{"formula": "Ag4Au4Ge", "sg": "I4/mmm, no. 139", "xc": "r²SCAN", "mean atomic volume [Å3/atom]": 17}
{"formula": "La2NiInO6", "sg": "P21/c", "xc": "r²SCAN+U", "incompressibility [GPa]": 146}
{"formula": "Sc2SeS", "sg": "R-3m", "xc": "r²SCAN", "imaginary part of the interband dielectric function at 3 eV": 1.7, "imaginary part of the interband dielectric function at 5 eV": 7.2}
{"formula": "Ca2Ge2InPd5", "sg": "P4/mbm, no. 127", "xc": "r²SCAN", "small-sphere absorption in water over the 400–700 nm range [μm²/μm³]": 25, "small-sphere absorption in water over the 700–1350 nm range [μm²/μm³]": 6.2}